| crystal | space group | case | functional | remark | result |
|---|---|---|---|---|---|
| gaseous SnCl4(SMe2) | - | name: tetrachloro(dimethyl sulfide)tin | binary-encounter-Bethe (BEB) theory on G0W0 levels//ωB97X-D3(BJ) | this method missed its lab check | maximum of the total ionization cross section σ_ion(E) for electron collisions 27.2 Å² |
| InGaZnO4 | P2/m | Li on Zn's site next to interstitial F, with its cations ordered, net spin 4 μB at charge +2 and 3 μB at charge +1 | HSE06 | the same atoms are lower as another defect; the carrier changes its orbital on the way; such barriers missed their lab check, and real ones can be far lower | classical thermal barrier for hole capture from the 1D configuration-coordinate model, starting charge state +1 0.21 eV |
| single Co adatom on one layer of pseudomorphic Ir on Rh(111) | - | - | PBEsol | the added element's arrangement is assumed | shortest interatomic distance to Ir at the equilibrium adsorption site (lowest in energy) 2.34 angstrom; vertical adatom height in the most favourable adsorption site, referenced to the clean surface's outermost atom 1.74 angstrom; Bader charge in the ground-state adsorption site 0.38 e; adatom spin moment magnitude (Hirshfeld) at the preferred adsorption site 1.86 Bohr magnetons; relative energy of the hcp site with respect to the fcc site -0.067 eV |
| AlN (P63mc) with P on 2.78% of the N sites (1.3×10²¹ cm⁻³) | - | periodic array of neutral dopants, at the undoped r2SCAN lattice, no spin-orbit coupling | r2SCAN | not checked against measurements | host-core-aligned shift of the conduction band minimum (CBM) with doping 0.012 eV; band-unfolding weight of the CBM state 92 %; P-projected weight of the conduction-band edge 0.8 % |